{"formula": "SnTa₈", "sg": "C2/m", "case": "(001) facet, slab: large", "xc": "RPBE", "energy of hydrogen adsorption with the revised Perdew–Burke–Ernzerhof (RPBE) functional [eV]": -0.81, "RPBE Ead(OH) [eV]": -1.607, "RPBE adsorption energy of H relative to that of OH [eV]": 0.79}
{"formula": "ordered Mg₀.₅Hg₀.₅Se", "sg": "Pmn2₁", "xc": "r2SCAN+rVV10", "modulus of elasticity in shear [GPa]": 15, "E [GPa]": 40}
{"formula": "ordered Mg₀.₂Cd₀.₈Te", "sg": "I-4", "xc": "hybrid DFT (HSE06)", "theoretical Eg (direct) [eV]": 1.86, "theoretical SOC-corrected band gap [eV]": 1.57}
{"formula": "silver(I) selenate", "sg": "Fddd", "case": "gap: HSE06, wavelength: 589, thickness: 500", "xc": "r2SCAN with independent particles and HSE06's gap, at long wavelengths", "independent-particle refractive index in the long-wavelength limit": 1.93, "Δn(ω→0) in the IPA": 0.021}
{"formula": "thortveitite-type indium pyrosilicate", "xc": "hybrid DFT (HSE06)", "HSE06 conduction-band complexity factor": 1, "HSE06 electron effective mass along the lightest direction [m_e]": 0.37, "me* (HSE06, heaviest direction) [m_e]": 0.43, "assured electron complexity factor (HSE06)": 1, "assured DOS mass md* for electrons from HSE06 [m_e]": 0.38, "HSE06 minimum same-k energy spacing from the lowest conduction band to the next near the conduction band minimum (up to 5 eV) [eV]": 3.52}
{"formula": "MgGeSb2", "sg": "I-42d", "case": "(213) surface", "xc": "r2SCAN+rVV10", "remark": "may be polar", "surface energy per unit area [J/m²]": 0.70}
{"formula": "Cd₈Ag₄Rb", "sg": "I4/mmm", "xc": "DFT (r2SCAN)", "bulk modulus K [GPa]": 55}
{"formula": "Ba2IrO6", "sg": "Fm-3m", "xc": "DFT (r2SCAN)", "E_form [eV per atom]": -1.75}